Computed values

[HSE] Co3NiCu2 in No. 38: net spin moment = 1.11 Bohr magnetons per atom